B2 CoAl (Pm3̄m) by MS2 -> density of electronic states g(E) within roughly 0.2 eV on either side of the Fermi level 0.317 states/eV per atom, mean carrier speed at the Fermi energy 2.723 10⁵ m/s
L12 Au₃Cu, +2% uniaxial strain along [001], other dimensions held by r²SCAN+D4 (remark: doubtful) -> density of electronic states g(E) within roughly 0.2 eV on either side of the Fermi level 0.318 states/eV per atom
NbCrN₂ (P4/mmm), +1.5% uniaxial strain along [100] by r²SCAN -> density of electronic states g(E) within roughly 0.2 eV on either side of the Fermi level 0.447 states/eV per atom, mean carrier speed at the Fermi energy 5.929 10⁵ m/s, electron spin polarization in an energy window around E_F 14.84 %, max. atomic spin moment m_s 2.873 μ_B
VSnSe₃S, sheet, -1.6% biaxial strain in its plane by PBE -> density of electronic states g(E) within roughly 0.2 eV on either side of the Fermi level 0.451 states/eV per atom, electron spin polarization in an energy window around E_F 59.58 %, max. atomic spin moment m_s 1.201 μ_B
GaTaCGe (P3m1), at 1.5 GPa by PBEsol -> density of electronic states g(E) within roughly 0.2 eV on either side of the Fermi level 0.381 states/eV per atom
PdNi₃Si₄ (Pm) by PBE -> density of electronic states g(E) within roughly 0.2 eV on either side of the Fermi level 0.260 states/eV per atom
PtNi3SiGe3 (Pm), -1% biaxial strain in the (001) plane by PBEsol -> density of electronic states g(E) within roughly 0.2 eV on either side of the Fermi level 0.315 states/eV per atom, E_strain 2.514 meV/atom, half-trace of the in-plane stress tensor (compression negative) -2.650 GPa
Ag (Fm3̄m) by WC (remark: doubtful) -> density of electronic states g(E) within roughly 0.2 eV on either side of the Fermi level 0.263 states/eV per atom
Mn₆GaBi (P6̄m2), -0.8% uniaxial strain along [0001] by PBE -> density of electronic states g(E) within roughly 0.2 eV on either side of the Fermi level 0.918 states/eV per atom, electron spin polarization in an energy window around E_F -3.60 %, max. atomic spin moment m_s 1.921 μ_B
NbW2S3Se3, sheet by PBEsol -> density of electronic states g(E) within roughly 0.2 eV on either side of the Fermi level 0.404 states/eV per atom
TiSnTaS6 (P3m1), +2% biaxial strain in the (0001) plane, other dimensions held by r²SCAN -> density of electronic states g(E) within roughly 0.2 eV on either side of the Fermi level 0.307 states/eV per atom
CaBe₂Ge₂ (P4/nmm) by PBEsol+D3 -> density of electronic states g(E) within roughly 0.2 eV on either side of the Fermi level 0.161 states/eV per atom
CoCuAl2 (P4/mmm) by PBE -> density of electronic states g(E) within roughly 0.2 eV on either side of the Fermi level 0.531 states/eV per atom, mean carrier speed at the Fermi energy 4.572 10⁵ m/s, isotropic shear modulus μ (Hill approximation) 63.87 GPa, E_Hill 167.8 GPa, elastic constant C11 276.2 GPa, elastic constant C12 47.05 GPa
PtPd₃Ge₂Si₂ (Pm) by LAK -> density of electronic states g(E) within roughly 0.2 eV on either side of the Fermi level 0.230 states/eV per atom
CsCl-type CoTi by r²SCAN -> density of electronic states g(E) within roughly 0.2 eV on either side of the Fermi level 0.618 states/eV per atom, mean carrier speed at the Fermi energy 4.113 10⁵ m/s, electron spin polarization in an energy window around E_F 65.93 %, max. atomic spin moment m_s 1.371 μ_B
ReSTe, sheet by LDA -> density of electronic states g(E) within roughly 0.2 eV on either side of the Fermi level 0.864 states/eV per atom